Computed values

- amorphous SiO2 with 4.1 OH per nm², O atom (in C4H10O2Si; bonded to C and Si; one of 2 alike) of the adsorbed product of the step O-H* + O-Si(OEt)3* → (O)2Si(OEt)2* + EtOH (earlier: Si(OEt)4 binds at O-H and loses OEt as EtOH), coverage 0.69 per nm²: HSE06 ΔSCF on r2SCAN+rVV10 geometries (remark: not checked against measurements; one small patch, and a learned potential made the glass; the surface is metastable, as it has a lower form; the product may have lower forms) O 1s binding energy minus that of O attached to C and Si in gas-phase Si(OC2H5)4 0.55 eV
- a-InGaZnO₄ model prepared by cooling at 3 K/ps, O atom (neighbours Ga at 1.89 Å (which has 4 O), Ga at 1.94 Å (4 O), Zn at 2.05 Å (4 O), Zn at 2.12 Å (4 O); 1.91 Å from the defect) at an O vacancy (charge +1; the missing O was bonded to 1 In, 1 Ga and 1 Zn; nearest metals Ga at 1.6 Å, Zn at 1.8 Å, In at 2.0 Å, Zn at 3.4 Å and In at 3.4 Å): HSE06 on r2SCAN geometries (remark: not checked against measurements; a learned potential made the glass; this form is never the stable one in HSE06) Fermi contact coupling A_iso of ¹⁷O -114 MHz, smallest-magnitude principal value of the ¹⁷O hyperfine tensor -102 MHz, principal ¹⁷O hyperfine coupling constant of intermediate magnitude -103 MHz, largest-magnitude principal value of the ¹⁷O hyperfine tensor -137 MHz